Computed values

Ge1 Ir6 Zn5 (space group Cmmm), neutral zinc vacancy (site 3 of 3), 36-atom host supercell, chemical potentials taken from the elemental phases; DFT (r2SCAN); ΔE_f: 2.60 eV
Ti5In2 (space group C2/m), neutral H interstitial, 28-atom cell, Ti-rich; hybrid DFT (HSE06) (remark: doubtful: it includes the strain energy of another functional's geometry); ΔE_f: -0.92 eV